DFT results

bixbyite indium sesquioxide, H–vacancy defect pair (H$_{i}$–V$_{O}$), ground-state configuration in each charge state by DD-r2SCAN (remark: the pair may not be bound; not checked against measurements) → lowest principal value of the defect elastic dipole, q = +3, Fermi energy at the valence-band maximum (expansion positive) 7.5 eV, elastic dipole P$_{mid}$ (intermediate eigenvalue, positive for outward expansion of the crystal), charge +3, E$_F$ = VBM 10.7 eV, elastic dipole tensor, max. principal value (q = +3, E$_F$ at VBM, > 0 for expansion) 12.6 eV
beta-Ga2O3 (space group C2/m), Au on Ga's site, in its lowest form at each charge by HSE06 hybrid DFT (remark: not checked against measurements) → lowest principal elastic dipole moment at charge 0 (positive sign: defect expands the lattice) 5.3 eV, middle principal value of the elastic dipole tensor P$_{ij}$ at q = 0 (positive = expands the crystal) 7.1 eV, largest eigenvalue of the defect force-dipole tensor at charge 0 (positive when the defect expands the lattice) 18.3 eV
baddeleyite-type hafnium dioxide, Ti dopant on a Hf site (TiHf), ground-state configuration in each charge state by HSE06 hybrid DFT (remark: not checked against measurements) → lowest principal elastic dipole moment at charge 0 (positive sign: defect expands the lattice) -9.8 eV, middle principal value of the elastic dipole tensor P$_{ij}$ at q = 0 (positive = expands the crystal) -6.7 eV, largest eigenvalue of the defect force-dipole tensor at charge 0 (positive when the defect expands the lattice) -5.2 eV
beta-silicon carbide, W interstitial (W$_{i}$), lowest-energy structure on the migration pathway by r2SCAN meta-GGA (remark: not checked against measurements) → lowest principal value of the defect elastic dipole, q = +1, Fermi energy at the valence-band maximum (expansion positive) 21.1 eV, elastic dipole P$_{mid}$ (intermediate eigenvalue, positive for outward expansion of the crystal), charge +1, E$_F$ = VBM 36.5 eV, elastic dipole tensor, max. principal value (q = +1, E$_F$ at VBM, > 0 for expansion) 36.7 eV
silicon-I, H interstitial (H$_{i}$), ground-state configuration in each charge state by DD-r2SCAN → lowest principal value of the defect elastic dipole, q = +1, Fermi energy at the valence-band maximum (expansion positive) 4.2 eV, elastic dipole P$_{mid}$ (intermediate eigenvalue, positive for outward expansion of the crystal), charge +1, E$_F$ = VBM 4.2 eV, elastic dipole tensor, max. principal value (q = +1, E$_F$ at VBM, > 0 for expansion) 8.7 eV
monoclinic IGZO (space group P2/m, No. 10), O–Si defect pair (O$_{i}$–Si$_{Ga}$), cations ordered, energetically most favourable configuration at each charge by HSE06 hybrid DFT (remark: not checked against measurements) → lowest principal value of the defect elastic dipole, q = +1, Fermi energy at the valence-band maximum (expansion positive) -1.7 eV, elastic dipole P$_{mid}$ (intermediate eigenvalue, positive for outward expansion of the crystal), charge +1, E$_F$ = VBM 2.5 eV, elastic dipole tensor, max. principal value (q = +1, E$_F$ at VBM, > 0 for expansion) 12.9 eV
anatase titania, Co interstitial (Co$_{i}$), lowest-energy structure on the migration pathway by DFT (PBEsol) (remark: a rival form or path lies close; the supercell may bias an open shell's anisotropy; not checked against measurements) → lowest principal value of the defect elastic dipole, q = +3, Fermi energy at the valence-band maximum (expansion positive) 10.5 eV, elastic dipole P$_{mid}$ (intermediate eigenvalue, positive for outward expansion of the crystal), charge +3, E$_F$ = VBM 13.4 eV, elastic dipole tensor, max. principal value (q = +3, E$_F$ at VBM, > 0 for expansion) 14.5 eV
wurtzite AlN (space group P63mc), B on Al's site next to Ge on Al's site, in its lowest form at each charge by HSE06 hybrid DFT (remark: not checked against measurements) → lowest principal value of the defect elastic dipole, q = +1, Fermi energy at the valence-band maximum (expansion positive) -17.6 eV, elastic dipole P$_{mid}$ (intermediate eigenvalue, positive for outward expansion of the crystal), charge +1, E$_F$ = VBM -16.4 eV, elastic dipole tensor, max. principal value (q = +1, E$_F$ at VBM, > 0 for expansion) -6.2 eV
alpha-Ti (space group P63/mmc), Nb on Ti's site by r2SCAN meta-GGA (remark: the same calculation in PBEsol missed its lab check) → P$_{min}$, lowest principal value of the elastic dipole tensor P$_{ij}$ (P > 0 for expansion) 0.4 eV, intermediate eigenvalue of the elastic dipole tensor (positive for lattice expansion) 0.4 eV, P$_1$ (elastic dipole principal values ordered P$_1$ ≥ P$_2$ ≥ P$_3$, positive for dilatation of the crystal) 1.9 eV
monoclinic HZO (space group Pc, No. 7), Ta dopant on a Hf site (TaHf), ordered alloy, lowest-energy configuration for each charge state by DD-r2SCAN (remark: not checked against measurements) → lowest principal value of the defect elastic dipole, q = +1, Fermi energy at the valence-band maximum (expansion positive) -7.8 eV, elastic dipole P$_{mid}$ (intermediate eigenvalue, positive for outward expansion of the crystal), charge +1, E$_F$ = VBM -5.7 eV, elastic dipole tensor, max. principal value (q = +1, E$_F$ at VBM, > 0 for expansion) -2.2 eV
cubic magnesia (space group Fm$\bar{3}$m, No. 225), vacancy–Li defect pair (VMg–LiMg), ground-state configuration in each charge state by HSEsol (remark: the pair may not be bound; the supercell may bias an open shell's anisotropy; not checked against measurements) → lowest principal value of the defect elastic dipole, q = -2, Fermi energy at the valence-band maximum (expansion positive) 2.3 eV, elastic dipole P$_{mid}$ (intermediate eigenvalue, positive for outward expansion of the crystal), charge -2, E$_F$ = VBM 4.9 eV, elastic dipole tensor, max. principal value (q = -2, E$_F$ at VBM, > 0 for expansion) 6.4 eV
wurtzite gallium(III) nitride (space group P6$_3$mc, No. 186), Mo dopant on a Ga site (MoGa), ground-state configuration in each charge state by HSE06 hybrid DFT (remark: not checked against measurements) → lowest principal value of the defect elastic dipole, q = +3, Fermi energy at the valence-band maximum (expansion positive) 3.4 eV, elastic dipole P$_{mid}$ (intermediate eigenvalue, positive for outward expansion of the crystal), charge +3, E$_F$ = VBM 13.2 eV, elastic dipole tensor, max. principal value (q = +3, E$_F$ at VBM, > 0 for expansion) 13.2 eV
zinc-blende aluminum arsenide (space group F$\bar{4}$3m, No. 216), P interstitial (P$_{i}$), lowest-energy structure on the migration pathway by HSE06 hybrid DFT (remark: not checked against measurements) → lowest principal value of the defect elastic dipole, q = -1, Fermi energy at the valence-band maximum (expansion positive) 1.6 eV, elastic dipole P$_{mid}$ (intermediate eigenvalue, positive for outward expansion of the crystal), charge -1, E$_F$ = VBM 10.8 eV, elastic dipole tensor, max. principal value (q = -1, E$_F$ at VBM, > 0 for expansion) 14.3 eV
diamond (carbon), K interstitial (K$_{i}$), lowest-energy structure on the migration pathway by DFT (PBEsol) (remark: a doubtful electronic state; the same calculation in r2SCAN missed its lab check) → lowest principal value of the defect elastic dipole, q = +1, Fermi energy at the valence-band maximum (expansion positive) 17.6 eV, elastic dipole P$_{mid}$ (intermediate eigenvalue, positive for outward expansion of the crystal), charge +1, E$_F$ = VBM 17.6 eV, elastic dipole tensor, max. principal value (q = +1, E$_F$ at VBM, > 0 for expansion) 115.4 eV
cubic boron nitride (space group F$\bar{4}$3m, No. 216), B self-interstitial (B$_{i}$), ground-state configuration in each charge state by DD-r2SCAN (remark: not checked against measurements) → lowest principal value of the defect elastic dipole, q = +1, Fermi energy at the valence-band maximum (expansion positive) 19.5 eV, elastic dipole P$_{mid}$ (intermediate eigenvalue, positive for outward expansion of the crystal), charge +1, E$_F$ = VBM 19.5 eV, elastic dipole tensor, max. principal value (q = +1, E$_F$ at VBM, > 0 for expansion) 45.7 eV
fluorite-type cobalt disilicide, vacancy–Mo defect pair (VCo–MoCo), lowest-energy structure on the migration pathway by RPBE (remark: not checked against measurements) → P$_{min}$, lowest principal value of the elastic dipole tensor P$_{ij}$ (P > 0 for expansion) 2.5 eV, intermediate eigenvalue of the elastic dipole tensor (positive for lattice expansion) 6.6 eV, P$_1$ (elastic dipole principal values ordered P$_1$ ≥ P$_2$ ≥ P$_3$, positive for dilatation of the crystal) 7.3 eV